gaseous Rh(Me-amd), name: (N,N'-dimethylacetamidinato)rhodium
functional: binary-encounter-Bethe (BEB) theory on Hartree-Fock orbitals with an ωB97M-V threshold
remark: not checked against measurements; a ground state's spin is unsure
8 eV total electron ionisation (EI) cross-section: 0.411 Å²
10 eV total electron ionisation (EI) cross-section: 1.34 Å²
12 eV total electron ionisation (EI) cross-section: 2.56 Å²
15 eV total electron ionisation (EI) cross-section: 4.71 Å²

gaseous W(C6H6)(CO)3, name: (benzene)tricarbonyltungsten
functional: binary-encounter-Bethe (BEB) theory on Hartree-Fock orbitals with an ωB97M-V threshold
remark: not checked against measurements
8 eV total electron ionisation (EI) cross-section: 0.402 Å²

gaseous IrCp(OH2), name: aqua(cyclopentadienyl)iridium
functional: binary-encounter-Bethe (BEB) theory on G0W0 levels//ωB97X-D3(BJ)
remark: not checked against measurements; a ground state's spin is unsure
8 eV total electron ionisation (EI) cross-section: 1.23 Å²
10 eV total electron ionisation (EI) cross-section: 3.23 Å²
12 eV total electron ionisation (EI) cross-section: 5.35 Å²
15 eV total electron ionisation (EI) cross-section: 8.55 Å²
20 eV total electron ionisation (EI) cross-section: 13.5 Å²
30 eV total electron ionisation (EI) cross-section: 20.2 Å²

gaseous Ru(C2H4)(CO)3, name: tricarbonyl(ethylene)ruthenium
functional: binary-encounter-Bethe (BEB) theory on G0W0 levels//ωB97X-D3(BJ)
remark: not checked against measurements
8 eV total electron ionisation (EI) cross-section: 0.00465 Å²
10 eV total electron ionisation (EI) cross-section: 0.616 Å²
12 eV total electron ionisation (EI) cross-section: 1.63 Å²
15 eV total electron ionisation (EI) cross-section: 3.29 Å²
20 eV total electron ionisation (EI) cross-section: 7.34 Å²
30 eV total electron ionisation (EI) cross-section: 13.7 Å²

gaseous Nb(NtBu)F, name: (tert-butylimido)fluoroniobium
functional: binary-encounter-Bethe (BEB) theory on G0W0 levels//ωB97X-D3(BJ)
remark: not checked against measurements
8 eV total electron ionisation (EI) cross-section: 0.188 Å²
10 eV total electron ionisation (EI) cross-section: 0.836 Å²
12 eV total electron ionisation (EI) cross-section: 1.80 Å²
15 eV total electron ionisation (EI) cross-section: 4.01 Å²
20 eV total electron ionisation (EI) cross-section: 8.61 Å²
30 eV total electron ionisation (EI) cross-section: 14.8 Å²

gaseous Mo(cod)(CO)4, name: tetracarbonyl(1,5-cyclooctadiene)molybdenum
functional: binary-encounter-Bethe (BEB) theory on G0W0 levels//ωB97X-D3(BJ)
remark: not checked against measurements
8 eV total electron ionisation (EI) cross-section: 0.287 Å²
10 eV total electron ionisation (EI) cross-section: 1.54 Å²
12 eV total electron ionisation (EI) cross-section: 3.19 Å²
15 eV total electron ionisation (EI) cross-section: 6.59 Å²
20 eV total electron ionisation (EI) cross-section: 14.7 Å²
30 eV total electron ionisation (EI) cross-section: 27.0 Å²

gaseous PMe2(NEt2), name: (diethylamino)dimethylphosphine
functional: binary-encounter-Bethe (BEB) theory on Hartree-Fock orbitals with an ωB97M-V threshold
remark: not checked against measurements
8 eV total electron ionisation (EI) cross-section: 0.00560 Å²

gaseous Rh(allyl), name: (allyl)rhodium
functional: binary-encounter-Bethe (BEB) theory on G0W0 levels//ωB97X-D3(BJ)
remark: not checked against measurements
8 eV total electron ionisation (EI) cross-section: 0.404 Å²
10 eV total electron ionisation (EI) cross-section: 1.70 Å²
12 eV total electron ionisation (EI) cross-section: 3.22 Å²
15 eV total electron ionisation (EI) cross-section: 5.53 Å²
20 eV total electron ionisation (EI) cross-section: 9.09 Å²
30 eV total electron ionisation (EI) cross-section: 13.7 Å²

gaseous AlMeEt, name: ethyl(methyl)aluminium
functional: binary-encounter-Bethe (BEB) theory on G0W0 levels//ωB97X-D3(BJ)
remark: not checked against measurements
8 eV total electron ionisation (EI) cross-section: 0.168 Å²
10 eV total electron ionisation (EI) cross-section: 0.640 Å²
12 eV total electron ionisation (EI) cross-section: 1.31 Å²
15 eV total electron ionisation (EI) cross-section: 2.92 Å²
20 eV total electron ionisation (EI) cross-section: 6.14 Å²
30 eV total electron ionisation (EI) cross-section: 10.3 Å²

gaseous 4-ClC6H4NH2, name: 4-chloroaniline
functional: binary-encounter-Bethe (BEB) theory on G0W0 levels//ωB97X-D3(BJ)
remark: not checked against measurements
8 eV total electron ionisation (EI) cross-section: 0.00133 Å²
10 eV total electron ionisation (EI) cross-section: 0.495 Å²
12 eV total electron ionisation (EI) cross-section: 1.41 Å²
15 eV total electron ionisation (EI) cross-section: 3.53 Å²
20 eV total electron ionisation (EI) cross-section: 7.72 Å²
30 eV total electron ionisation (EI) cross-section: 13.8 Å²

gaseous Mo(NH2)4, name: tetraamidomolybdenum
functional: binary-encounter-Bethe (BEB) theory on G0W0 levels//ωB97X-D3(BJ)
remark: not checked against measurements
8 eV total electron ionisation (EI) cross-section: 0.651 Å²
10 eV total electron ionisation (EI) cross-section: 1.54 Å²
12 eV total electron ionisation (EI) cross-section: 2.97 Å²
15 eV total electron ionisation (EI) cross-section: 5.40 Å²
20 eV total electron ionisation (EI) cross-section: 9.48 Å²
30 eV total electron ionisation (EI) cross-section: 14.7 Å²

gaseous ZrCl2(OMe), name: dichloro(methoxo)zirconium
functional: binary-encounter-Bethe (BEB) theory on G0W0 levels//ωB97X-D3(BJ)
remark: not checked against measurements
8 eV total electron ionisation (EI) cross-section: 0.0793 Å²
10 eV total electron ionisation (EI) cross-section: 0.365 Å²
12 eV total electron ionisation (EI) cross-section: 0.720 Å²
15 eV total electron ionisation (EI) cross-section: 3.00 Å²
20 eV total electron ionisation (EI) cross-section: 6.75 Å²
30 eV total electron ionisation (EI) cross-section: 11.7 Å²

gaseous Pt(CO)3(SMe2), name: tricarbonyl(dimethyl sulfide)platinum
functional: binary-encounter-Bethe (BEB) theory on Hartree-Fock orbitals with an ωB97M-V threshold
remark: not checked against measurements
8 eV total electron ionisation (EI) cross-section: 0.00258 Å²
10 eV total electron ionisation (EI) cross-section: 0.513 Å²
12 eV total electron ionisation (EI) cross-section: 1.38 Å²
15 eV total electron ionisation (EI) cross-section: 3.13 Å²
20 eV total electron ionisation (EI) cross-section: 6.97 Å²
30 eV total electron ionisation (EI) cross-section: 14.0 Å²

gaseous Ge(MeCp)2, name: bis(methylcyclopentadienyl)germanium
functional: binary-encounter-Bethe (BEB) theory on G0W0 levels//ωB97X-D3(BJ)
remark: not checked against measurements
8 eV total electron ionisation (EI) cross-section: 0.112 Å²
10 eV total electron ionisation (EI) cross-section: 1.58 Å²
12 eV total electron ionisation (EI) cross-section: 3.63 Å²
15 eV total electron ionisation (EI) cross-section: 7.66 Å²
20 eV total electron ionisation (EI) cross-section: 15.3 Å²
30 eV total electron ionisation (EI) cross-section: 26.0 Å²

gaseous IrCp(NMe3), name: (cyclopentadienyl)(trimethylamine)iridium
functional: binary-encounter-Bethe (BEB) theory on G0W0 levels//ωB97X-D3(BJ)
remark: not checked against measurements
8 eV total electron ionisation (EI) cross-section: 1.79 Å²
10 eV total electron ionisation (EI) cross-section: 4.12 Å²
12 eV total electron ionisation (EI) cross-section: 6.48 Å²
15 eV total electron ionisation (EI) cross-section: 10.5 Å²
20 eV total electron ionisation (EI) cross-section: 17.6 Å²
30 eV total electron ionisation (EI) cross-section: 27.3 Å²

gaseous Mg(NEt2)(OH), name: (diethylamido)(hydroxo)magnesium
functional: binary-encounter-Bethe (BEB) theory on G0W0 levels//ωB97X-D3(BJ)
remark: not checked against measurements
8 eV total electron ionisation (EI) cross-section: 0.0740 Å²
10 eV total electron ionisation (EI) cross-section: 0.524 Å²
12 eV total electron ionisation (EI) cross-section: 1.26 Å²
15 eV total electron ionisation (EI) cross-section: 3.32 Å²
20 eV total electron ionisation (EI) cross-section: 7.59 Å²
30 eV total electron ionisation (EI) cross-section: 13.7 Å²